Calculated properties

Compound & Symmetry & Case & Theory & Work function [eV] \\
\hline
LiGe(001) slab & I4$_{1}$/amd, No. 141 & top layer Li, then Ge & r²SCAN & 3.4 \\
PtSnTe(110) slab & P2$_{1}$3, No. 198 & top layer half a layer of Te, then Pt$_{2}$SnTe & r²SCAN & 4.9 \\
Sc$_{5}$TaC$_{4}$(20$\bar{1}$) slab & C2/m, No. 12 & top layer Sc, then 2 C & r²SCAN & 2.5 \\
GaMo$_{4}$Te$_{4}$Se$_{4}$(111) slab & F$\bar{4}$3m, No. 216 & top layer Ga, then Se & r²SCAN & 5.3 \\